Calculated properties

reaction Al(CH3CH(CH2)CH3)(Me-amd)* → Al(Me-amd)* + CH3CH(CH2)CH3* on Al-terminated NiAl(100), Me-amd: N,N'-dimethylacetamidinate; rev-vdW-DF2 (remark: this method missed its lab check); barrier height from the adsorbed reactant to the transition state: 1.62 eV
the reaction AlH(CH3)2Cl* → AlH(CH3)Cl* + CH3* on Al/Cu-terminated θ-CuAl2(101); rev-vdW-DF2 (remark: this method missed its lab check; a bond is so stretched that an adsorbate may be little more than its pieces; the barrier may be far too high, as the path may not begin at the reactant's lowest pose); barrier height from the adsorbed reactant to the transition state: 0.80 eV
the reaction CH3CH2I* → CH2CH2I* + H* on Ru(0001) precovered with 11.8 F per nm², 1.02 nm² cell; RPBE//rev-vdW-DF2 (remark: the barrier may be far too high, as the path may not begin at the reactant's lowest pose); barrier height from the adsorbed reactant to the transition state: 2.69 eV; activation energy of the reverse reaction from the separately adsorbed products: 0.20 eV; transition-state energy referenced to the vapour-phase reactant: 2.44 eV
O-transfer step from adsorbed CH₃NC(CH₃)(O)O to the Cu(111) surface, CH₃NC(CH₃)(O)O* → CH₃NC(CH₃)O* + O*; RPBE//rev-vdW-DF2; barrier height from the adsorbed reactant to the transition state: 0.07 eV
dissociation of adsorbed HCN into CN* and H* on Al-terminated Ni₂Al₃(10-11); RPBE//rev-vdW-DF2; barrier height from the adsorbed reactant to the transition state: 1.42 eV; transition-state energy referenced to the vapour-phase reactant: -0.32 eV
the reaction Mo(PhMe)2* → Mo(PhMe)* + PhMe* on Mo(110) precovered with 9.1 O per nm², 1.75 nm² cell; RPBE//rev-vdW-DF2 (remark: includes a transfer of charge that depends on the cell, and is probably overstated; the barrier may be too high, as the path starts above the reactants' lowest state; the path may rise further; only an estimate, as no saddle converged); barrier height from the adsorbed reactant to the transition state: 3.07 eV
dissociation of adsorbed SiHF into SiF* and H* on Si-terminated Mo₅Si₃(110); r2SCAN+rVV10//rev-vdW-DF2 (remark: the same calculation in rev-vdW-DF2 missed its lab check; the barrier may be too low, as DFT didn't follow the whole path); barrier height from the adsorbed reactant to the transition state: 0.46 eV
SiCl₄* → SiCl₃* + Cl* on the Si-terminated tetragonal WSi₂(112) surface with 4.8 CH₃/nm² preadsorbed, cell cross-section 1.24 nm^2; r2SCAN+rVV10//rev-vdW-DF2 (remark: the same calculation in rev-vdW-DF2 missed its lab check on clean surfaces' barriers; only an estimate, as no saddle converged); barrier height from the adsorbed reactant to the transition state: 1.89 eV; transition-state energy referenced to the vapour-phase reactant: 1.62 eV
H-transfer step from adsorbed CH₃N(C)CH₂CHCH₂ to the Ni(111) surface, CH₃N(C)CH₂CHCH₂* → CH₃N(C)CH₂CCH₂* + H*; optB88-vdW//rev-vdW-DF2 (remark: the same calculation in rev-vdW-DF2 missed its lab check); barrier height from the adsorbed reactant to the transition state: 0.79 eV
reaction Ru(dmbd)(CO)3* → Ru(CH3C(CH2)C(CH2)CH2)(CO)3* + H* on Al-terminated RuAl(100) precovered with 1.2 dmbd per nm², 1.61 nm² cell, dmbd: 2,3-dimethylbutadiene; RPBE//rev-vdW-DF2 (remark: the barrier may be far too high, as the path may not begin at the reactant's lowest pose; the reactant is unbound in this method, so this means little); barrier height from the adsorbed reactant to the transition state: 1.97 eV
dissociation of adsorbed SiH₃CH₃ into SiH₂CH₃* and H* on Si-terminated CoSi₂(111) bearing 1.3 ⁱPr-amd per nm², 1.49 nm² cell, iPr-amd: N,N'-diisopropylacetamidinate; rev-vdW-DF2 (remark: this method missed its lab check on clean surfaces' barriers); barrier height from the adsorbed reactant to the transition state: 0.71 eV; activation energy of the reverse reaction from the separately adsorbed products: 1.44 eV; transition-state energy referenced to the vapour-phase reactant: 0.44 eV
the reaction cyclo[CCHCHCHCHCH]* → cyclo[CCCHCHCHCH]* + H* on Ru/Si-terminated CsCl-type RuSi(110) precovered with 12.3 Si per nm², 0.97 nm² cell; RPBE//rev-vdW-DF2 (remark: the surface itself rearranges; the barrier may be too high, as the path starts above the reactants' lowest state); barrier height from the adsorbed reactant to the transition state: 0.93 eV